DFT results

When amorphous Si87B13 oxynitride with 35% N is calculated with r2SCAN+rVV10 (remark: a learned potential made the glass), the volumetric mass density is 2.450 g/cm3, the Young's modulus E is 107 GPa, the mean coordination of the cations is 3.83, the average bond length is 1.647 angstrom and the energy of formation from the elements is -2.13 eV/atom.
When amorphous Al55Y36Si9 oxide is calculated with a learned potential, the volumetric mass density is 3.806 g/cm3, the number of atoms per unit volume is 78.73 atoms/nm³ and the average cation CN is 5.119.
We ran r2SCAN+rVV10 on Si₀.₆₈B₀.₃₂O₀.₅₈N₀.₈₄ glass (remark: a learned potential made the glass) and found that its volumetric mass density is 2.496 g/cm3, its Young's modulus E is 138 GPa, its mean coordination of the cations is 3.63, its average bond length is 1.631 angstrom and its energy of formation from the elements is -1.66 eV/atom.
When Si₀.₄₁B₀.₂₄Al₀.₁₈La₀.₁₇O₁.₃N₀.₂₇ glass is calculated with r2SCAN+rVV10 (remark: a learned potential made the glass), the volumetric mass density is 3.311 g/cm3, the Young's modulus E is 81.6 GPa, the mean coordination of the cations is 4.30, the average bond length is 1.890 angstrom and the energy of formation from the elements is -2.72 eV/atom.
We ran a learned potential on As₂₆Se₅₅.₅S₁₈.₅ glass (at.%) and found that its volumetric mass density is 3.836 g/cm3, its number of atoms per unit volume is 33.37 atoms/nm³ and its ⟨CN⟩ is 2.262.
We ran r2SCAN on W₇₂Ni₅N₂₃ glass (at.%) (remark: a learned potential made the glass) and found that its volumetric mass density is 16.53 g/cm3, its CN_avg is 10.6, its average bond length is 2.705 angstrom and its energy of formation from the elements is 0.162 eV/atom.
We ran r2SCAN+rVV10 on SiO₁.₂₄N₀.₅₁ glass (remark: a learned potential made the glass) and found that its volumetric mass density is 2.420 g/cm3, its Young's modulus E is 108 GPa, its mean coordination of the cations is 3.97, its average bond length is 1.663 angstrom and its energy of formation from the elements is -2.28 eV/atom.
When Zr₆₇Ta₃₃ glass (at.%) is calculated with r2SCAN (remark: a learned potential made the glass), the volumetric mass density is 9.269 g/cm3, the CN_avg is 12.4, the average bond length is 3.138 angstrom and the energy of formation from the elements is 0.175 eV/atom.
When Al₂O₃–SiO₂–La₂O₃ glass (40.4 mol% Al₂O₃, 52.9 mol% SiO₂, 6.6 mol% La₂O₃) is calculated with a learned potential, the volumetric mass density is 2.986 g/cm3, the number of atoms per unit volume is 74.92 atoms/nm³ and the average cation CN is 4.472.
We ran r2SCAN+rVV10 on Ga₂O₃-In₂O₃-ZnO glass (molar ratio 28.1:28.1:43.8) (remark: a learned potential made the glass) and found that its volumetric mass density is 6.022 g/cm3, its Young's modulus E is 109 GPa, its mean coordination of the cations is 4.86, its average bond length is 2.027 angstrom and its energy of formation from the elements is -1.82 eV/atom.
We ran a learned potential on As₁₈Te₆₇.₂Se₁₄.₈ glass (at.%) and found that its volumetric mass density is 5.416 g/cm3, its number of atoms per unit volume is 29.40 atoms/nm³ and its ⟨CN⟩ is 2.417.
We ran r2SCAN+rVV10 on Al₂O₃–CaO–SiO₂ glass (37 mol% Al₂O₃, 31.5 mol% CaO, 31.5 mol% SiO₂) (remark: a learned potential made the glass) and found that its volumetric mass density is 2.814 g/cm3, its Young's modulus E is 87.5 GPa, its mean coordination of the cations is 4.59, its average bond length is 1.934 angstrom and its energy of formation from the elements is -3.21 eV/atom.